compound	space group	functional	net spin moment [Bohr magnetons per atom]	experiment
BePd3La	Pm-3m	GGA-PBEsol	0.00	-
ThTe2I2	C2/m	vdW-DF3-opt2	0.00	-
CoLiP	P4/nmm	GGA-PBE	0.10	-
GaF2	Pc	r2SCAN+D4	0.00	-
Rb3N3Br2	C2/m	r²SCAN	0.00	-
CuLaTeSe	P3m1	r²SCAN	0.00	-
Co12GdB6	R-3m	r²SCAN	0.14	saturation moment per atom 0.0716 μB (4 K, at 2 T)
perovskite GaYO3	Pnma	r²SCAN	0.00	-